crystal & space group & functional & result \\
\hline
Mg2ZnAl & Pmmm & DFT (r2SCAN) & abs(C_Q) for Zn 2.27 MHz; highest pure quadrupole resonance frequency of zinc 0.665 MHz; Al-site V_zz -0.70 ×10²¹ V/m²; electric field gradient asymmetry η at the aluminum nucleus 0.49; abs(C_Q) for Al 2.48 MHz; highest pure quadrupole resonance frequency of aluminum 0.714 MHz \\
Ni24Pt5 & I-43m & DFT (r2SCAN) & number of 3d electrons per nickel atom in filled states 8.8; DOS-weighted average of E − E_F over occupied Ni 3d states -2.28 eV; number of 5d electrons per platinum atom in filled states 9.1; DOS-weighted average of E − E_F over occupied Pt 5d states -3.68 eV \\
Sr3Ag9Zn2 & Immm & DFT (r2SCAN) & density of states at the Fermi level 0.35 per eV per atom \\
LaMnFeP2 & I-4m2 & DFT (r2SCAN) & formation energy per atom -0.96 eV/atom \\
ZnGa3Al2 & P-1 & DFT (r2SCAN) & L* value 94; CIELAB a* (+ red, − green) -1; CIELAB yellow-blue coordinate b* -2; C* (CIELAB color) 2 \\
FeOs2Be3 & P6_3/mmc & DFT (r2SCAN) & Fe-site V_zz -1.34 ×10²¹ V/m²; electric field gradient asymmetry η at the iron nucleus 0.00; Be-site V_zz 0.19 ×10²¹ V/m²; electric field gradient asymmetry η at the beryllium nucleus 0.25; abs(C_Q) for Be 0.247 MHz; highest pure quadrupole resonance frequency of beryllium 0.125 MHz \\
C8HKN4O2 & P2_1/c & r2SCAN+rVV10 & mean Bader charge on potassium atoms 0.90 e; mean Bader charge on carbon atoms 0.78 e; mean Bader charge on oxygen atoms -1.22 e; mean Bader charge on nitrogen atoms -1.30 e; mean Bader charge on hydrogen atoms 0.51 e \\
Y2Mn2Ni15 & R-3m & DFT (r2SCAN) & mean atoms-in-molecules (AIM) basin volume for Y 14.1 Å³; mean atoms-in-molecules (AIM) basin volume for Mn 11.2 Å³; mean atoms-in-molecules (AIM) basin volume for Ni 12.6 Å³ \\
TiAuZn & P-62m & DFT (r2SCAN) & formation energy per atom -0.39 eV/atom \\
LaV(PO4)2 & C2/m & r2SCAN+U & Néel transition temperature 5.2 K; mean-field critical temperature 11 K; asymptotic Curie temperature -17 K; magnon energy bandwidth 3.6 meV; highest magnon speed 2.4 km/s; lowest magnon velocity 0.52 km/s \\
Rb3ErAc2Se6 & C2/m & r2SCAN+rVV10 shifted to the HSE06 gap & RI (long-wavelength limit) 2.19; electronic dielectric constant 4.78; index of refraction at 589 nm 2.31; optical birefringence (λ → ∞) 0.097; double refraction for 589 nm light 0.129; Abbe no. 13 \\
KPdI6 & C2/m & r2SCAN+rVV10 & formation energy per atom -0.44 eV/atom \\
PdCuGa & C2/m & DFT (r2SCAN) & mean atoms-in-molecules (AIM) basin volume for Pd 16.5 Å³; mean atoms-in-molecules (AIM) basin volume for Cu 12.0 Å³; mean atoms-in-molecules (AIM) basin volume for Ga 12.3 Å³ \\
Li3Co9O16 & P1 & r2SCAN+U & mean atoms-in-molecules (AIM) basin volume for Li 3.0 Å³; mean atoms-in-molecules (AIM) basin volume for Co 7.4 Å³; mean atoms-in-molecules (AIM) basin volume for O 11.3 Å³ \\
Ag2CdIn2 & C2/m & DFT (r2SCAN) & number of 4d electrons per silver atom in filled states 9.8; DOS-weighted average of E − E_F over occupied Ag 4d states -5.64 eV; number of 4d electrons per cadmium atom in filled states 10; DOS-weighted average of E − E_F over occupied Cd 4d states -9.65 eV; number of 5s electrons per indium atom in filled states 1.3; DOS-weighted average of E − E_F over occupied In 5s states -5.88 eV \\
VRuAg2 & P4/nmm & DFT (r2SCAN) & magnetic moment per atom 0.00 μB/atom \\